First-principles data

ε-InSe (P-6m2), sheet, 1 layer by r²SCAN+rVV10 => electron effective mass 0.20 m0